Pt2ScY in Fm-3m, (110)-oriented surface, film thickness 4.8 Å by HSE06 → work function φ 3.06 eV
In2ZnPd8 in C2/m, (110)-oriented surface, film thickness 11.7 Å by TM → work function φ 4.50 eV
AlRh2Ta, (110) slab, thickness ~10 Å, Sn replacing the outermost Al atoms by optB88-vdW → work function φ 4.69 eV
Sc6SiSe3S2 in C2/m, (010)-oriented surface, film thickness 5.6 Å by PBEsol → work function φ 3.02 eV
BaAuGa2, (11-20) film, about 9 Å thick (on the ordered crystal's own axes), with Al for the outermost Ga by r²SCAN → work function φ 3.31 eV
WTa4Se10, Bi_Ta (site 4 of 4) in a sheet, substitution level 1/8 by vdW-DF-cx → work function φ 5.48 eV
TaMo8 in I4/mmm, (110) surface, 20.0 Å film by r²SCAN → work function φ 4.54 eV
Co2FeB in Pnma, (010)-oriented surface, film thickness 13.0 Å by PBEsol → work function φ 4.33 eV
AgAuHf in P4/mmm, (110)-oriented surface, film thickness 9.9 Å by PBEsol → work function φ 4.54 eV
Co3Al in Fm-3m, (110) surface, 7.9 Å film by HSE06 (remark: doubtful) → work function φ 4.49 eV
Ru2NiAl2 in I4mm, (110) surface, 6.2 Å film by optB86b-vdW → work function φ 4.99 eV
Nb2Zr3N5 in C2/m, (100)-oriented surface, film thickness 9.2 Å by r²SCAN → work function φ 4.38 eV